Compound  Space group  Case  Functional  Result
CdCrO4  I41/a, No. 88  start: r²SCAN  GW (G0W0@r2SCAN)  computed bandgap 2.9 eV
TiAsH  P-6m2, No. 187  -  r2SCAN+rVV10  bulk modulus B0 145 GPa